TlTi$_3$N (Pm-3m), (110) surface plane; r2SCAN; vacuum work function 3.67 eV
Zr4NbGa3 (I4/mcm), (111) surface; r2SCAN; vacuum work function 3.89 eV
RhTa (P4/mmm), (100) surface plane; PBEsol; vacuum work function 4.28 eV
V$_5$Ge$_3$ (I4/mcm), (321) surface plane; r2SCAN; vacuum work function 4.21 eV